When BaTiSb2 [Cmcm] is calculated with AM05, the E_form is -0.66 eV/atom.
We ran SevenNet-0 (machine-learned potential) on rhombohedral MgGa2GeO6 [R3, rhombohedral] and found that its E_form is -1.99 eV/atom.